Simulation summary

* regular Si-Si bonding site near the interface of Si(001) with Si₄O₅N₂, 0.1 Å into the amorphous Si4O5N2 from interface 2, total charge 0, reaction: Si-Si + HF → Si-F + H-Si: r2SCAN+rVV10 + transition-state theory with a kT/h prefactor (remark: one path at one site in one model; the reactants have a lower arrangement; not checked against measurements) log10 of the ZPE-corrected forward rate constant in s⁻¹ at 125 °C -3.1, log10 of the ZPE-corrected forward rate constant in s⁻¹ at 400 °C 3.7
* C DB (C3≡C•, central C on a top-layer Si site) near the SiO₂/4H-SiC interface (polar faces, model 4), 0.9 Å into the 4H-SiC from interface 1, the Si face, (0001), of 4H-SiC against SiO2, total charge 0, reaction: C• + H2S → C-SH + H: LC-ωPBE + transition-state theory with a kT/h prefactor (remark: one path at one site in one model; the released atom ends up bonded, not free; not checked against measurements) log10 of the ZPE-corrected forward rate constant in s⁻¹ at 125 °C 3.1, log10 of the ZPE-corrected forward rate constant in s⁻¹ at 400 °C 7.3, log10(k_rev/s⁻¹) with zero-point energy correction at 125 °C -17.2, log10(k_rev/s⁻¹) with zero-point energy correction at 400 °C -4.7
* Si₃N₄/Si(001) interface with a nearby nitrogen vacancy, 0.1 Å into the Si from interface 1, total charge +1, reaction: among the atoms of the N vacancy + H2, a step that breaks H-H and forms Si-H and Si-H: HSE06 + transition-state theory with a kT/h prefactor (remark: one path at one site in one model; a more direct path may be much lower; not checked against measurements) log10 of the ZPE-corrected forward rate constant in s⁻¹ at 125 °C 9.2, log10 of the ZPE-corrected forward rate constant in s⁻¹ at 400 °C 10.9, log10(k_rev/s⁻¹) with zero-point energy correction at 125 °C -15.2, log10(k_rev/s⁻¹) with zero-point energy correction at 400 °C -3.5
* regular Si-O bond near the interface of SiO2 on Si0.75Ge0.25(001) strained to Si, 0.8 Å into the amorphous SiO2 from interface 1, total charge 0, reaction: Si-O + H2 → Si-H + H-O: HISS + transition-state theory with a kT/h prefactor (remark: one path at one site in one model; not checked against measurements) log10 of the ZPE-corrected forward rate constant in s⁻¹ at 125 °C -28.6, log10 of the ZPE-corrected forward rate constant in s⁻¹ at 400 °C -11.4, log10(k_rev/s⁻¹) with zero-point energy correction at 125 °C 4.3, log10(k_rev/s⁻¹) with zero-point energy correction at 400 °C 8.0
* a Si dangling bond (backed by two Si and one Ge) near the interface of HfO2/SiO2 on Si0.75Ge0.25(001) strained to Si, 0.4 Å into the Si0.75Ge0.25 from interface 1, the upper (001) face of Si0.75Ge0.25 against SiO2, total charge 0, reaction: Si• + H2O → Si-OH + H: LC-ωPBE + transition-state theory with a kT/h prefactor (remark: one path at one site in one model; the released atom ends up bonded, not free; the start differs between HSE06 and r2SCAN; not checked against measurements) log10 of the ZPE-corrected forward rate constant in s⁻¹ at 125 °C 1.5, log10 of the ZPE-corrected forward rate constant in s⁻¹ at 400 °C 6.4
* a regular O atom near the interface of amorphous Al2O3 on amorphous InGaZn4O7, 5.1 Å into the amorphous Al2O3 from interface 2, total charge +1, reaction: O-H → H on another O, sought towards the channel's middle: HSE06 + transition-state theory with a kT/h prefactor (remark: one path at one site in one model; not checked against measurements) log10 of the ZPE-corrected forward rate constant in s⁻¹ at 125 °C -6.0, log10 of the ZPE-corrected forward rate constant in s⁻¹ at 400 °C 1.9
* near-interfacial V_O in an amorphous Al₂O₃/InGaZnO₄ bilayer, both layers amorphous, 1.6 Å into the amorphous InGaZnO4 from interface 2, total charge 0, reaction: the O vacancy + H2 → 2 H on its cations: HSE06 + transition-state theory with a kT/h prefactor (remark: one path at one site in one model; not checked against measurements) log10 of the ZPE-corrected forward rate constant in s⁻¹ at 125 °C -2.5, log10 of the ZPE-corrected forward rate constant in s⁻¹ at 400 °C 4.0, log10(k_rev/s⁻¹) with zero-point energy correction at 125 °C 1.5, log10(k_rev/s⁻¹) with zero-point energy correction at 400 °C 6.4
* In DB (neighbors: 2 P, 1 O) near the Al₂O₃/InP(001) interface (In-terminated InP), 0.4 Å into the InP from interface 2, the lower cation-terminated (001) face of InP against Al2O3, total charge 0, reaction: In-H → bare In + H in a nearby bond: HISS + transition-state theory with a kT/h prefactor (remark: one path at one site in one model; the bonds that change differ from those named; not checked against measurements) log10 of the ZPE-corrected forward rate constant in s⁻¹ at 125 °C -3.2, log10 of the ZPE-corrected forward rate constant in s⁻¹ at 400 °C 3.6